* α-GeSe in Pnma, +1.5% uniaxial strain along [010], other dimensions held: TM effective mass of electrons 0.27 m₀
* C10H12O8 in P-1, at 1.5 GPa: BLYP+D3 calculated bandgap energy 2.99 eV
* V2Pd3Au3 in Fmmm: optB88-vdW total magnetic moment per atom 0.66 μ_B/atom
* RbK7O4 in Imm2: PBEsol (remark: doubtful) mh* (harmonic average over directions) 2.929 m₀
* Rb3AlF6 in I4/m: PET-MAD-S 1.6 (machine-learned potential) (remark: without LO-TO splitting) highest-frequency Γ mode without LO–TO splitting 562 1/cm
* lithium antimonate in R-3c: HSE06 calculated bandgap energy 3.89 eV
* AgC4N3 in Ima2, at 6 GPa: rev-vdW-DF2 maximum distance from N to its first-shell neighbors 1.169 Å, volume change -18.28 %
* CSe in Pnma, at a pressure of 1 GPa: rev-vdW-DF2 atomic volume 22.2 Å³/atom
* CdZnGeSe4 in I-4, -4.5% biaxial strain in the (001) plane: PBEsol+D3 (remark: doubtful) mh* (harmonic average over directions) 0.720 m₀
* TiSn2S3Se3 in R3, uniaxially strained by -1% along [11-20]: PET-OMat-S+D3(BJ) (machine-learned potential) total energy per atom referenced to zero strain 0.595 meV/atom, uniaxial stress σ (positive in tension) -0.866 GPa
* CaSn2ZnO4 in Imm2: SevenNet-l3i5+D3(BJ) (machine-learned potential) atomic volume 17.0 Å³/atom
* wurtz-kesterite copper zinc silicon sulfide, uniaxial [100] strain of -1.5%, laterally clamped: PBEsol mh* (harmonic average over directions) 0.676 m₀, total energy per atom referenced to zero strain 2.395 meV/atom, uniaxial stress σ (positive in tension) -2.766 GPa